compound & space group & case & functional & remark & result \\
\hline
surface reaction AlH$_3$Cl* → AlH$_3$* + Cl* on the Al-terminated γ-TiAl(110) surface & - & - & rev-vdW-DF2 & this method puts whole depositions too far uphill; a bond is so stretched that an adsorbate may be little more than its pieces & reaction energy E$_{rxn}$, non-interacting separate adsorbates 0.59 eV \\
α-cristobalite SiO$_2$(101) surface with 4.9 single silanol groups per nm² & - & Mo atom (in ClMoO2; bonded to 2 O and Cl, and to O of the surface) of the adsorbed product of the step O-SiMe3* + MoO2Cl2 → O-MoO2Cl* + SiMe3Cl (earlier: SiMe3(NMe2) binds at O-H and loses NMe2 as HNMe2), adsorption density 0.61 nm⁻² & PBEsol ΔSCF on r2SCAN+rVV10 geometries & its lab check passed, but had no case like this; its calibration, in a metal, may not carry over; the product may have lower forms; less sure, as electrons probably drifted into a level that the hole pulls down; functionals disagree widely; less sure for a transition metal in a compound & Mo 3d5/2 XPS peak position on a binding-energy scale zeroed at the adsorbate-free surface's vacuum level and calibrated with one measured line 238.35 eV \\
shorted FeCAP made of (111)-oriented Pca21 Hf$_{0.5}$Zr$_{0.5}$O$_2$ and Ru(0001) electrodes & - & 6 cation layers, ordered alloy, hcp Ru strained to match the film, abrupt interfaces, single domain, P referenced to cubic fluorite, 1/2 extra O per outermost cation at the top interface, P pointing toward that interface & RPBE on r2SCAN+rVV10 geometries & not checked against measurements; includes any change in the interface's reconstruction & relative formation energy ΔE$_f$ (stoichiometric interface as zero, O$_2$ reservoir at 0 K, uncorrected) -2.56 eV per O added \\
sinoite (disilicon dinitride oxide) & - & substitutional Al impurity at the Si site (Al$_{\mathrm{Si}}$), energetically preferred configuration in each charge state & HSEsol & the supercell may bias an open shell's anisotropy; not checked against measurements & ∂E^f/∂ε$_{biax}$, (001) plane, tensile ε > 0, q = +1, E$_F$ = VBM -49 meV/%; strain coefficient of the formation energy for uniaxial stress along [100], tension positive, charge state q = +1, E$_F$ = VBM -27 meV/% \\
SrPdIn$_4$ & Cmcm & r2SCAN-optimized geometry with lattice parameters a < c < b & r2SCAN + spin-orbit coupling & - & ⟨v$_F$⟩ 8.53 ×10⁵ m/s \\
w-ZnO:Mg with Mg at 16.7% of cation sites & - & (0001) film, +2% epitaxial strain, one Zn$_{40}$Mg$_8$O$_{48}$ SQS supercell, single-domain state & r²SCAN & not checked against measurements & stiffness tensor element c$_{11}$ 201 GPa; stiffness tensor element c$_{12}$ 114 GPa; stiffness tensor element c$_{13}$ 104 GPa; stiffness tensor element c$_{33}$ 166 GPa; stiffness tensor element c$_{44}$ 46 GPa \\
superlattice of alternating (110) layers of rock-salt MgO and CaO & - & 3 and 1 cation planes in turn, stress-free, space group Pmmm & r2SCAN+rVV10 & not checked against measurements & fractional contribution of oxygen to the valence band edge 0.97; relative contribution of Mg orbitals to the CB edge 0.42; relative contribution of O orbitals to the CB edge 0.41; relative contribution of Ca orbitals to the CB edge 0.17 \\
amorphous InGaZnO4 & - & reaction In-O + H2O → In-OH + H-O of one molecule with one In-O bond, at one 2.12 Å bond picked for a low transition state, with the attacked In bonded to 6 O, and the leaving O to 1 Zn and 2 In at angles of 116° and 138° to the bond & r2SCAN+rVV10 & a learned potential made the glass; other bonds change too & ΔE$_{ZPE}$ (free gas + empty glass → pre-reactive complex) 0.09 eV \\
amorphous MoO3 with 4.1 OH per nm² (a model of molybdenum's native oxide) & - & reaction O-H* + HfI4 → O-HfI3* + HI, 1.46 nm² cell, gas at 10 Pa & transition-state theory on r2SCAN+rVV10 & this method missed its lab check on sticking probabilities; includes a rearrangement of the surface; one patch of a glass that a learned potential made & Arrhenius E$_a$ of the reaction from the adsorbed state at 250 °C 0.71 eV; log10 of the attempt frequency for reaction from the adsorbed state in s⁻¹ at 250 °C 13.6; log10(k/s⁻¹) from the adsorbed state at 250 °C 6.7 \\
cubic gallium monophosphide & - & substitutional O impurity at the P site (O$_{\mathrm{P}}$), +1 charge state, 1 × 10²⁰ defects per cm³, at 300 K within the relaxation time approximation, excluding scattering by free carriers & HSE06 (partly with r2SCAN force constants) + T-matrix and Boltzmann transport & the same calculation in r2SCAN missed its lab check on dopants that give free carriers; the defect's scattering is probably a little low & phonon frequency at 50% cumulative lattice thermal conductivity 1.4 THz; phonon MFP at 50% thermal conductivity accumulation 350 nm \\
bare Mo(110) & - & C atom (in CH3OS; bonded to 3 H and S) of reacted MeSO3H (split into CH3OS (on Mo), O (on Mo) and OH (on Mo)), coverage 0.89 per nm² & r2SCAN on r2SCAN+rVV10 geometries & other products may be lower & ground-state Bader charge of C -0.13 e; Bader charge of C with the core hole (hole charge included) -1.12 e; Bader electron gain ΔN of the adsorbate in response to core ionization (overestimates the transferred charge) 0.73 \\
WC-type tantalum(III) nitride & - & - & LAK & not checked against measurements & ballistic conductance per unit area across the (0001) plane 0.0180 ×10¹⁵ S/m²; ballistic conductance per unit area across the (10-10) plane 0.0288 ×10¹⁵ S/m²; ballistic conductance per unit area across the (11-20) plane 0.0288 ×10¹⁵ S/m²; ballistic conductance per unit area across the (10-11) plane 0.0248 ×10¹⁵ S/m²; direction-averaged specific Sharvin conductance 0.0256 ×10¹⁵ S/m² \\